Computed values

With r2SCAN+D4, we obtain for the (0001) surface of Mo2Si2P5 (R3m) a surface energy σ of 0.1 J/m².
With r2SCAN+rVV10, we obtain for the (011) InSb3O6 surface (P2_1, no. 4) a surface energy σ of 0.4 J/m².
With r2SCAN, we obtain for the (100) NiBe2O3 surface (P-4m2, no. 115) (without spin polarization) (remark: may be polar) a surface energy σ of 1.8 J/m².
With r2SCAN, we obtain for the (100) surface of Nb12Ge3Sb (Fm-3) a surface energy σ of 2.2 J/m².
With r2SCAN, we obtain for the (100) AuCuTl2Ge2Te6 surface (C2/c, no. 15) (remark: perhaps lowered by a distortion) a surface energy σ of 0.1 J/m².
Calculations on the (100) surface of Pd5SnSi (P4/mmm) with r2SCAN yield a surface energy σ of 1.6 J/m².
Calculations on the (121) CdSbAs surface (I2_12_12_1, no. 24) with r2SCAN+rVV10 yield a surface energy σ of 0.6 J/m².
Calculations on the (111) NbTeI3 surface (P2/c, no. 13) with r2SCAN+rVV10 yield a surface energy σ of 0.2 J/m².
Calculations on the (10-10) CuLuO2 surface (P6_3/mmc, no. 194) with r2SCAN yield a surface energy σ of 0.9 J/m².
With r2SCAN, we obtain for the (001) facet of CaO2 (calcium dioxide) (I4/mmm, no. 139) a surface energy σ of 0.2 J/m².
With r2SCAN, we obtain for the (01-12) Ti5Al4MgN10 surface (P3m1, no. 156) a surface energy σ of 2.3 J/m².
With r2SCAN, we obtain for the (112) surface of CaAg2Si2 (Pmma) a surface energy σ of 0.8 J/m².